First-principles data

Within DFT-LDA, L12 titanium trialuminide(111) (11.4-Å-thick slab) is found to have an E_vac − EF of 4.62 eV.
Within MS-PBEl, intermetallic La2Rh2Au in P4/mbm is found to have a DOS within ~0.4 eV of EF of 0.601 states/eV per atom.
A (001) slab of intermetallic MgRhZn (thickness ≈ 14 Å, indices referred to the ordered cell, Cd substituted for the outermost Mg) was studied in GGA-PBEsol, where its mean nearest-neighbour distance equals 2.585 angstrom, its thickness d from the bottommost to the topmost atom equals 11.70 angstrom and its substituent–host NN distance in the slab equals 2.751 angstrom.
Within DFT-LDA, a sheet of Sn4SSe7 in Cm (2 layers) (remark: doubtful) is found to have an electron effective mass m* of 0.32 m0.
N on the O site (N_O) (14-fold site) in Ba3GaO5 (barium gallium oxide) in I4/mcm (1 in every 20 substituted) was studied in r²SCAN, where its ΔE_sub equals 5.16 eV.
Within r2SCAN+SOC, K substituting for Sr in BaSrAl4 in F-43m (1 in 4) is found to have a ΔE_sub of 1.25 eV.
intermetallic Ir2Rh(100) in I4/mmm (4.0-Å-thick slab) was studied in EV93, where its E_vac − EF equals 4.02 eV.
InGaAl4Se6 (indium gallium aluminum selenide) in Cm was studied in MS0 (remark: doubtful: it includes the strain energy of another functional's geometry), where its E_form equals -0.73 eV per atom.